First-principles data

At the SevenNet-0 (machine-learned potential) level, a neutral Ge interstitial (Ge_i) in WPt2Ge3 (space group Pmc2_1, No. 26) (24-atom cell, from the pure elements) shows a formation energy E_f of 1.96 eV.
At the PBEsol+D4 level, a neutral Au-on-U antisite defect (Au_U) in UAu2Al2 (space group Cmme, No. 67) (30-atom cell, from the pure elements) (remark: not the ground state; doubtful: it includes the strain energy of another functional's geometry) shows a formation energy E_f of 1.03 eV.
At the GGA-PBEsol level, a neutral Zr-on-Al antisite defect (Zr_Al) in ZrAgAl (space group P31m, No. 157) (27-atom cell, from the pure elements) shows a formation energy E_f of 2.02 eV.
At the GAM level, a neutral missing Al atom (V_Al) (site 1 of 2) in Ti5CuAl4 (space group P4/mmm, No. 123) (40-atom cell, from the pure elements) (remark: doubtful: it includes the strain energy of another functional's geometry) shows a formation energy E_f of 4.22 eV.
According to r²SCAN, a neutral Pd vacancy (site 3 of 3) in Ba2ScPd4Sn3 (space group P-4m2) (30-atom cell, from the pure elements) has a formation energy E_f of 1.88 eV.
According to GGA-PBEsol, a neutral K interstitial (K_i) in RbKAuP (space group Amm2, No. 38) (32-atom cell, from the pure elements) (remark: doubtful) has a formation energy E_f of 1.97 eV.
According to GGA-PBEsol, a neutral missing Pb atom (V_Pb) in a sheet of BaPbI (24-atom cell, from the pure elements) (remark: doubtful) has a formation energy E_f of 1.19 eV.
According to r2SCAN+D3(BJ)-ATM, a neutral Ta vacancy (14-fold site) in Ta8W (space group I4/mmm) (27-atom cell, W-rich) has a formation energy E_f of 4.00 eV.
According to GGA-PBEsol, a neutral missing C atom (V_C) (next to 6 Ta) in Zr2Ta2MoC5 (space group C2/m, No. 12) (30-atom cell, from the pure elements) has a formation energy E_f of 0.36 eV.
According to rev-vdW-DF2, a neutral missing S atom (V_S) (next to 1 Mo and 2 W) in W2TiMoS8 (space group Pmm2, No. 25) (24-atom cell, from the pure elements) (remark: doubtful: it includes the strain energy of another functional's geometry) has a formation energy E_f of 3.61 eV.
At the r2SCAN+SOC level, a neutral La interstitial (La_i) in CaLa2CSn (space group P4/mmm, No. 123) (30-atom cell, from the pure elements) shows a formation energy E_f of 3.77 eV.
At the HSE level, a neutral B interstitial in MoPd6Zn (space group P4/mmm) (32-atom cell, from the pure elements) (remark: doubtful: it includes the strain energy of another functional's geometry) shows a formation energy E_f of 0.05 eV.